Simulation summary

According to DFT (r2SCAN), v_Sr (q = 0) in Al2AgMgSr in No. 44 (25-atom host supercell, chemical potentials taken from the elemental phases) has a formation energy of 3.3 eV.
At the r2SCAN-L level, Cs2HgF4 in I4/mmm (remark: doubtful: it includes the strain energy of another functional's geometry) shows an enthalpy of formation of -2.3 eV per atom.
According to hybrid DFT (HSE06), Cd_Sn (site 5 of 5) in Sn5Ni5NbZr4 in No. 160 (1-in-15 replacement) has a density of states within about 0.4 eV of the Fermi energy of 0.162 states/eV per atom.
According to r2SCAN+SOC, the (001) surface of TaTi4C5 in I4/m (4.3 Å film) has a density of states within about 0.2 eV of the Fermi energy of 0.316 states/eV per atom.
At the DFT (r2SCAN) level, Zn_Cu in NbCuO3 in No. 2 (1-in-6 replacement) shows a unit cell dimension a of 5.242 Å, a b-axis length of 5.242 Å, a lattice parameter c of 5.430 Å and a per-atom volume change ΔV/V_0 of -0.405 %.
According to DFT (PBEsol), v_Te (q = 0) (site 1 of 2) in HgPb5Te6 in No. 12 (36-atom host supercell, chemical potentials taken from the elemental phases) (remark: doubtful: the cell's symmetry or starting geometry may have kept it from a lower structure) has a formation energy of 0.8 eV.
According to r2SCAN+rVV10, a (010) slab of CrCoP2 in No. 26 (film thickness 11.5 Å) has a magnetic moment of 0.5 Bohr magnetons per atom.
According to PET-OMat-S (machine-learned potential), a (10-10) slab of Zn2RuSi in No. 194 (film thickness 6.9 Å) has a surface formation energy of 1.7 J m-2.